DFT results

* CHCHC(O)CHCCHC/Ru(0001): rev-vdW-DF2 shortest interfacial C–Ru bond, adsorbate C to surface Ru 2.00 Å, shortest interfacial O–Ru bond, adsorbate O to surface Ru 2.15 Å, shortest interfacial H–Ru bond, adsorbate H to surface Ru 1.98 Å, max. C-C bond length (adsorbate) 1.47 Å, length of the C–O bond in the adsorbed state 1.32 Å, length of the C–H bond in the adsorbed state 1.16 Å